Computed values

compound  symmetry  system  theory  remark  energy of formation [eV]
CsSn2Br5  Fmmm  neutral interstitial bromine (Br_i), relative to the pure elements, supercell of 32 atoms  PBEsol+D3(BJ)  doubtful: it includes the strain energy of another functional's geometry  0.13
Cu2MnSiS4  Pmn2_1  neutral vacancy on the manganese sublattice (V_Mn), relative to the pure elements, supercell of 32 atoms  r²SCAN  -  2.61
Li2AgBiCl6  R3  neutral antisite bismuth on the lithium sublattice (Bi_Li) (site 2 of 2), relative to the pure elements, supercell of 30 atoms  vdW-DF-cx  doubtful: it includes the strain energy of another functional's geometry  3.59
Sc2Pd2Pb  P4/mbm  neutral nitrogen at an interstitial site (N_i), relative to the pure elements, supercell of 30 atoms  GGA-PBEsol  doubtful  -0.75
MgHfNi4  F-43m  neutral hydrogen at an interstitial site (H_i), relative to the pure elements, supercell of 24 atoms  r2SCAN+rVV10  -  0.29
YI3  -  neutral I vacancy (2-fold site) in a sheet, 32-atom cell, I-rich  LDA  doubtful: it includes the strain energy of another functional's geometry  3.55
NaSrBO3 (sodium strontium orthoborate)  P2_1/c  neutral vacancy on the boron sublattice (V_B), relative to the pure elements, supercell of 48 atoms  GGA-PBEsol  -  10.25
NiAu5Cu6  Cmmm  neutral vacancy on the gold sublattice (V_Au) (site 2 of 3), relative to the pure elements, supercell of 36 atoms  r2SCAN+rVV10+SOC  doubtful: it includes the strain energy of another functional's geometry  1.87
ZrRh3Zn2  P-3m1  neutral antisite zinc on the zirconium sublattice (Zn_Zr), relative to the pure elements, supercell of 36 atoms  vdW-DF3-opt1  doubtful: it includes the strain energy of another functional's geometry  1.51
AlB4N5  Imm2  neutral vacancy on the aluminum sublattice (V_Al), relative to the pure elements, supercell of 50 atoms  r²SCAN  -  6.08
Tl2PdBr4  P4/mmm  neutral vacancy on the palladium sublattice (V_Pd), relative to the pure elements, supercell of 28 atoms  GGA-PBEsol  -  2.05
Mg3Y3PtCuAl  P3  neutral Pt interstitial, 27-atom cell, from the pure elements  r2SCAN+rVV10  doubtful: it includes the strain energy of another functional's geometry  -1.17
Cd2SnZn2Te5  Cm  neutral vacancy on the tellurium sublattice (V_Te) (next to 3 Cd and 1 Zn), relative to the pure elements, supercell of 30 atoms  GGA-PBEsol  -  2.30
AgHg2I5  P1  neutral I vacancy (site 4 of 5), 32-atom cell, from the pure elements  r²SCAN  doubtful  1.74
W2Pt3Pd  Pmm2  neutral vacancy on the tungsten sublattice (V_W) (next to 4 Pd, 6 Pt and 2 W), relative to the pure elements, supercell of 36 atoms  r²SCAN  -  1.96
Ti2TaSb  P4_2/mmc  neutral antisite antimony on the tantalum sublattice (Sb_Ta), relative to the pure elements, supercell of 32 atoms  rev-vdW-DF2  doubtful: it includes the strain energy of another functional's geometry  0.52
MgSnSb  P1  neutral vacancy on the tin sublattice (V_Sn) (site 2 of 2), relative to the pure elements, supercell of 24 atoms  r²SCAN  doubtful  1.81
PdZrWSe6  -  neutral antisite tungsten on the selenium sublattice (W_Se) (site 3 of 6) in a sheet, relative to the pure elements, supercell of 27 atoms  PET-OMAD-S (machine-learned potential)  -  3.28
YFe3Ni2  P6/mmm  neutral Y-on-Fe antisite, 36-atom cell, from the pure elements  SevenNet-0 (machine-learned potential)  -  1.11
Ca2PtGe2  C2/m  neutral vacancy on the platinum sublattice (V_Pt), relative to the pure elements, supercell of 30 atoms  MACE-MPA-0 (machine-learned potential)  -  2.30
Y5CN4  R-3m  neutral vacancy on the yttrium sublattice (V_Y) (site 1 of 3), relative to the pure elements, supercell of 30 atoms  PET-OMat-S (machine-learned potential)  -  7.74
Sr4SbBr5  C2/m  neutral vacancy on the bromine sublattice (V_Br) (site 3 of 3), relative to the pure elements, supercell of 30 atoms  MACE-MPA-0 (machine-learned potential)  -  3.76
Ti2TaC2N  P-3m1  neutral antisite nitrogen on the carbon sublattice (N_C), relative to the pure elements, supercell of 24 atoms  GGA-PBEsol  -  -1.52
AgTaO3  R-3c  neutral Ag vacancy, 40-atom cell, from the pure elements  GGA-PBEsol  -  0.43
TiSn4S2Se8  P3m1  neutral antisite sulfur on the selenium sublattice (S_Se) (site 2 of 8), relative to the pure elements, supercell of 60 atoms  TM  doubtful: it includes the strain energy of another functional's geometry  -0.18
famatinite-type InGa3P4  -  neutral vacancy on the indium sublattice (V_In), relative to the pure elements, supercell of 32 atoms  HSE  doubtful: it includes the strain energy of another functional's geometry  4.89
TiVW4N6  Pm  neutral N vacancy (site 1 of 6), 24-atom cell, from the pure elements  rev-vdW-DF2  doubtful: it includes the strain energy of another functional's geometry  1.88
Pd2SeS3  Pc  neutral vacancy on the selenium sublattice (V_Se), relative to the pure elements, supercell of 24 atoms  HSE  doubtful: it includes the strain energy of another functional's geometry  2.25
Rh8Pd  I4/mmm  neutral Rh vacancy (next to 1 Pd and 11 Rh), 27-atom cell, Rh-rich  PET-MAD-S 1.6 (machine-learned potential)  -  1.99
RbPbAs  P6_3mc  neutral vacancy on the rubidium sublattice (V_Rb), relative to the pure elements, supercell of 24 atoms  vdW-DF3-opt1  -  1.96
RuWO5  Amm2  neutral vacancy on the ruthenium sublattice (V_Ru), relative to the pure elements, supercell of 28 atoms  r²SCAN  -  4.19
ScHfAg4  P4/mmm  neutral Sc vacancy, 24-atom cell, from the pure elements  HSE  doubtful: it includes the strain energy of another functional's geometry  2.66